Simulation summary

According to r²SCAN, PrAsS (space group No. 62) has an electric field gradient (EFG) V_zz at arsenic nuclei of -31.0 ×10²¹ V/m², an EFG asymmetry parameter η at the As site of 0.25, an absolute value of eQV_zz/h at the arsenic nucleus of 233 MHz, a highest nuclear quadrupole resonance frequency of arsenic of 118 MHz, an electric field gradient (EFG) V_zz at sulfur nuclei of -2.40 ×10²¹ V/m² and an EFG asymmetry parameter η at the S site of 0.29. According to r²SCAN, CaLaCo2Ge4 (space group No. 38) has an electric field gradient (EFG) V_zz at calcium nuclei of 0.79 ×10²¹ V/m², an EFG asymmetry parameter η at the Ca site of 0.40, an absolute value of eQV_zz/h at the calcium nucleus of 0.779 MHz, a highest nuclear quadrupole resonance frequency of calcium of 0.164 MHz, an electric field gradient (EFG) V_zz at lanthanum nuclei of 4.13 ×10²¹ V/m² and an EFG asymmetry parameter η at the La site of 0.73. According to r2SCAN+U, Tb2Co(SO4)2(TeO3)2 (space group No. 2) has an electric field gradient (EFG) V_zz at cobalt nuclei of 10.4 ×10²¹ V/m², an EFG asymmetry parameter η at the Co site of 0.40, an absolute value of eQV_zz/h at the cobalt nucleus of 106 MHz, a highest nuclear quadrupole resonance frequency of cobalt of 22.3 MHz, an electric field gradient (EFG) V_zz at tellurium nuclei of -49.1 ×10²¹ V/m² and an EFG asymmetry parameter η at the Te site of 0.13. According to r²SCAN, YSc8 (space group No. 139) has an electric field gradient (EFG) V_zz at yttrium nuclei of -0.26 ×10²¹ V/m² and an EFG asymmetry parameter η at the Y site of 0.00.